Calculated properties

According to harmonic transition-state theory on rev-vdW-DF2, HCOOH* dissociation into HCO* and OH* on Br-precovered Mo(321) (6.3 Br/nm²) (1.11 nm² cell) (remark: this method missed its lab check on clean surfaces' barriers) has a log10 of the forward rate constant in s⁻¹ (200 °C) of 10.4, a log10 of the forward rate constant in s⁻¹ (300 °C) of 10.9, a log10 of the forward rate constant in s⁻¹ (400 °C) of 11.2 and a log10 of the backward rate constant in s⁻¹ (300 °C, per site at unit coverages) of -3.5.
According to harmonic transition-state theory on RPBE//rev-vdW-DF2, Si3H8* dissociation to SiH3SiHSiH3* and H* on N(CH3)2-precovered (3.7 nm⁻²), Si-terminated C54-TiSi2(111) (1.36 nm² cell) (remark: an adsorbed state may be short-lived; it may split as it lands; the layer rearranges into a higher form than its reference, and a lower one may exist; the reactant is unbound in this method, so this means little) has a log10 of the forward rate constant in s⁻¹ (200 °C) of -5.2, a log10 of the forward rate constant in s⁻¹ (300 °C) of -2.5 and a log10 of the forward rate constant in s⁻¹ (400 °C) of -0.5.
According to harmonic transition-state theory on optB88-vdW//rev-vdW-DF2, the step CH3CH(CH3)OH* → CH3CH(CH3)O* + H* on COD-precovered Ru(0001) (1.3 COD/nm²) (1.59 nm² cell, cod: 1,5-cyclooctadiene) (remark: the same calculation in rev-vdW-DF2 missed its lab check on clean surfaces' barriers; may be too fast, as any rise to the separated fragments isn't counted) has a log10 of the forward rate constant in s⁻¹ (200 °C) of 8.9, a log10 of the forward rate constant in s⁻¹ (300 °C) of 9.6 and a log10 of the forward rate constant in s⁻¹ (400 °C) of 10.1.
According to harmonic transition-state theory on r2SCAN+rVV10//rev-vdW-DF2, the surface reaction N2H4* → NH2NH* + H* over Rh(111) at a Me-amd coverage of 2.5 per nm² (1.57 nm² cell, Me-amd: N,N'-dimethylacetamidinate) (remark: the same calculation in rev-vdW-DF2 missed its lab check on clean surfaces' barriers; the slab's lower magnetic state isn't used) has a log10 of the forward rate constant in s⁻¹ (200 °C) of 6.2, a log10 of the forward rate constant in s⁻¹ (300 °C) of 7.3, a log10 of the forward rate constant in s⁻¹ (400 °C) of 8.1 and a log10 of the backward rate constant in s⁻¹ (300 °C, per site at unit coverages) of 2.4.
According to harmonic transition-state theory on r2SCAN+rVV10//rev-vdW-DF2, H atom transfer from adsorbed CH3CCH to the Al-terminated NiAl(100) surface, leaving CH2CCH* (remark: the same calculation in rev-vdW-DF2 missed its lab check on barriers) has a log10 of the forward rate constant in s⁻¹ (200 °C) of 2.7, a log10 of the forward rate constant in s⁻¹ (300 °C) of 4.5, a log10 of the forward rate constant in s⁻¹ (400 °C) of 5.7, a log10 of the backward rate constant in s⁻¹ (300 °C, per site at unit coverages) of 0.2 and a log10 of the reaction probability per collision from the gas (300 °C) of 0.0.
According to harmonic transition-state theory on RPBE//rev-vdW-DF2, the reaction SiH3Cl* → SiH2Cl* + H* on Si-terminated PtSi(011) (axes b < a < c) precovered with 15.8 Si per nm² (1.58 nm² cell) (remark: the search may have missed a lower arrangement of the layer; the reactant is unbound in this method, so this means little) has a log10 of the forward rate constant in s⁻¹ (200 °C) of 6.0, a log10 of the forward rate constant in s⁻¹ (300 °C) of 7.0 and a log10 of the forward rate constant in s⁻¹ (400 °C) of 7.7.
According to harmonic transition-state theory on r2SCAN+rVV10//rev-vdW-DF2, the reaction NiCp2* → Ni(cyclo[CCHCHCHCH])(Cp)* + H* on Ni/Si-terminated NiSi(111) precovered with 3.9 I per nm² (1.54 nm² cell) (remark: the same calculation in rev-vdW-DF2 missed its lab check on clean surfaces' barriers; may be too fast, as any rise to the separated fragments isn't counted) has a log10 of the forward rate constant in s⁻¹ (200 °C) of 6.7, a log10 of the forward rate constant in s⁻¹ (300 °C) of 8.0 and a log10 of the forward rate constant in s⁻¹ (400 °C) of 8.9.
According to harmonic transition-state theory on rev-vdW-DF2, the reaction SiClOCH(CH3)2* → SiOCH(CH3)2* + Cl* on Si/Ti-terminated Ti5Si3(0001) (remark: this method missed its lab check on barriers; the program warned about an electronic state; the barrier may be far too high, as the top wasn't joined to the reactant; no saddle, as the path falls straight to the products) has a log10 of the forward rate constant in s⁻¹ (200 °C) of 3.5, a log10 of the forward rate constant in s⁻¹ (300 °C) of 5.2, a log10 of the forward rate constant in s⁻¹ (400 °C) of 6.4 and a log10 of the backward rate constant in s⁻¹ (300 °C, per site at unit coverages) of -2.2.
According to harmonic transition-state theory on RPBE//rev-vdW-DF2, the reaction TaH2(NH3)Cp2* → TaH2Cp2* + NH3* on N-terminated ε-TaN(10-11) (remark: an adsorbate's ring lies on the surface, and has nearly left its metal) has a log10 of the forward rate constant in s⁻¹ (200 °C) of 11.0, a log10 of the forward rate constant in s⁻¹ (300 °C) of 11.8, a log10 of the forward rate constant in s⁻¹ (400 °C) of 12.3 and a log10 of the backward rate constant in s⁻¹ (300 °C, per site at unit coverages) of 0.8.
At the harmonic transition-state theory on optB88-vdW//rev-vdW-DF2 level, the reaction Al(CH3CH(CH2)CH3)* → Al* + CH3CH(CH2)CH3* on Al/Cu-terminated θ-CuAl2(101) (remark: the same calculation in rev-vdW-DF2 missed its lab check on barriers) shows a log10 of the forward rate constant in s⁻¹ (200 °C) of 4.3, a log10 of the forward rate constant in s⁻¹ (300 °C) of 5.7, a log10 of the forward rate constant in s⁻¹ (400 °C) of 6.7 and a log10 of the backward rate constant in s⁻¹ (300 °C, per site at unit coverages) of 6.3.
At the harmonic transition-state theory on r2SCAN+rVV10//rev-vdW-DF2 level, the formation of SiH3SiHSiH3* and H* from Si3H8* on the Co/Si-terminated CoSi(100) slab with CH2CHCH2 preadsorbed at a surface density of 3.4 nm⁻² (1.17 nm² cell) (remark: the same calculation in rev-vdW-DF2 missed its lab check on clean surfaces' barriers; the layer rearranges into a higher form than its reference, and a lower one may exist; it may split as it lands; the slab's lower magnetic state isn't used) shows a log10 of the forward rate constant in s⁻¹ (200 °C) of 8.0, a log10 of the forward rate constant in s⁻¹ (300 °C) of 8.7 and a log10 of the forward rate constant in s⁻¹ (400 °C) of 9.2.
According to harmonic transition-state theory on rev-vdW-DF2, CH3OH(ads) → CH3O(ads) + H(ads) on Ir(111) at an O precoverage of 9.7 nm⁻² (1.03 nm² cell) (remark: this method missed its lab check on clean surfaces' barriers; the layer rearranges into a higher form than its reference, and a lower one may exist; the barrier may be too high, as the path starts above the reactants' lowest state; the search may have missed a lower arrangement of the layer) has a log10 of the forward rate constant in s⁻¹ (200 °C) of -0.2, a log10 of the forward rate constant in s⁻¹ (300 °C) of 2.0, a log10 of the forward rate constant in s⁻¹ (400 °C) of 3.6 and a log10 of the backward rate constant in s⁻¹ (300 °C, per site at unit coverages) of 9.9.
At the harmonic transition-state theory on optB88-vdW//rev-vdW-DF2 level, SiH2Cl2* dissociation into SiHCl2* and H* on the Si-terminated (112) surface of tetragonal WSi2 with 6.4 preadsorbed Br atoms per nm² (1.24 nm² cell) (remark: the same calculation in rev-vdW-DF2 missed its lab check on clean surfaces' barriers; the surface itself rearranges; an adsorbed state may be short-lived; the layer has a lower arrangement that the search missed; the barrier may be too high, as the path starts above the reactants' lowest state; the layer rearranges into a higher form than its reference, and a lower one may exist) shows a log10 of the forward rate constant in s⁻¹ (200 °C) of -4.9, a log10 of the forward rate constant in s⁻¹ (300 °C) of -2.0 and a log10 of the forward rate constant in s⁻¹ (400 °C) of 0.1.
At the harmonic transition-state theory on optB88-vdW//rev-vdW-DF2 level, the surface reaction Si2Cl6(a) → 2 SiCl3(a) on Si-terminated NbSi2 (10-12) precovered with 13.7 F per square nanometre (1.53 nm² cell) (remark: the same calculation in rev-vdW-DF2 missed its lab check on clean surfaces' barriers; the surface itself rearranges; the barrier may be too high, as the path starts above the reactants' lowest state; the layer rearranges into a higher form than its reference, and a lower one may exist; may include a further rebuilding of the surface; no saddle, and the path may rise further; may be too fast, as any rise to the separated fragments isn't counted) shows a log10 of the forward rate constant in s⁻¹ (200 °C) of -20.9, a log10 of the forward rate constant in s⁻¹ (300 °C) of -14.8 and a log10 of the forward rate constant in s⁻¹ (400 °C) of -10.6.
At the harmonic transition-state theory on r2SCAN+rVV10//rev-vdW-DF2 level, the reaction Ru(C2H5)Cl3* → RuCl3* + C2H5* on Al/Ru-terminated RuAl(110) (remark: the same calculation in rev-vdW-DF2 missed its lab check on barriers; the slab's lower magnetic state isn't used; further bonds break past the saddle) shows a log10 of the forward rate constant in s⁻¹ (200 °C) of 7.5, a log10 of the forward rate constant in s⁻¹ (300 °C) of 8.4, a log10 of the forward rate constant in s⁻¹ (400 °C) of 9.1 and a log10 of the backward rate constant in s⁻¹ (300 °C, per site at unit coverages) of 10.3.
According to harmonic transition-state theory on rev-vdW-DF2, the reaction Zr(Cp)* + H* → Zr* + CpH* on Al-terminated D023-ZrAl3(110) (remark: this method missed its lab check on barriers; a lower minimum lies just before the saddle; only an estimate, as no saddle converged) has a log10 of the forward rate constant in s⁻¹ (200 °C, per site at unit coverages) of -25.0, a log10 of the forward rate constant in s⁻¹ (300 °C, per site at unit coverages) of -18.3 and a log10 of the forward rate constant in s⁻¹ (400 °C, per site at unit coverages) of -13.7.